DFT-r2SCAN predicts that the hexagonal Y3GeN2 (10-10) surface (P63/mmc) has a γ_surf of 1.1 J/m^2.

DFT-r2SCAN gives the hexagonal Cu2ZrSn (10-13) surface (P63/mmc) a γ_surf of 1.6 J/m^2.

DFT-r2SCAN gives the (111) surface of Mg4Al3Os(HPO4)4(PO4)4·8H2O (P1) (remark: may be polar) a γ_surf of 0.8 J/m^2.

DFT-r2SCAN predicts that the (110) surface of Rb2Pb2O3 (I213) (remark: may be polar) has a γ_surf of 0.5 J/m^2.

DFT-r2SCAN predicts that the (100) surface of TiMnGa2 (P4/mmm) has a γ_surf of 1.4 J/m^2.

DFT-r2SCAN predicts that the (131) surface of Ta3Al2Si4 (C2) has a γ_surf of 2.2 J/m^2.

DFT-r2SCAN predicts that the (11-20) surface of ScMn6Ga2Ge4 (P-6m2) has a γ_surf of 1.4 J/m^2.

r2SCAN+rVV10 predicts that the orthorhombic CsYHgSe3 (011) surface (Cmcm) has a γ_surf of 0.5 J/m^2.

r2SCAN+rVV10 gives the hexagonal Sc2InSe (10-10) surface (P63/mmc) a γ_surf of 0.9 J/m^2.

DFT-r2SCAN gives the monoclinic Ag2CdSiTe4 (011) surface (Pc) a γ_surf of 0.2 J/m^2.

r2SCAN+rVV10 gives the cinnabar-type mercury(II) selenide (11-20) surface (P3221) a γ_surf of 0.4 J/m^2.

DFT (LDA) gives the hexagonal MgTa2N3 (11-20) surface (P63/mcm) a γ_surf of 2.7 J/m^2.

r2SCAN+rVV10 predicts that the rhombohedral BaGdO3 (11-20) surface (R-3c) has a γ_surf of 0.8 J/m^2.

DFT-r2SCAN predicts that the trigonal Pd6S (11-22) surface (P-31c) has a γ_surf of 1.2 J/m^2.

DFT-r2SCAN gives the half-Heusler TiPdSn (100) surface (F-43m) a γ_surf of 1.7 J/m^2.

r2SCAN+rVV10 gives the (210) surface of ThNiSn (F-43m) (no spin) a γ_surf of 1.7 J/m^2.